With AM05, we obtain for a Ba<sub>La</sub> center in LaYAl<sub>2</sub>O<sub>6</sub> [#155] (1 in 4) a calculated maximum gap around the Fermi energy of 4.489 eV and a calculated HOMO-LUMO gap of 0.000 eV. With MACE-MPA-0 (machine-learned potential), we obtain for ordered RbTlBr<sub>0.5</sub>Cl<sub>2.5</sub> [#107] a formation enthalpy of -1.37 eV per atom. Calculations on an atomically thin sheet of Bi<sub>2</sub>Te<sub>2</sub>S [#166] (1 layer) with PBE+D3(BJ) (remark: without LO-TO splitting) yield a highest optical phonon frequency at Γ of 229 cm⁻¹. With PBEsol, we obtain for the (11-20) surface of PbSi<sub>5</sub> [#156] (4.0 Å film) an E<sub>surf</sub> of 0.92 J/m².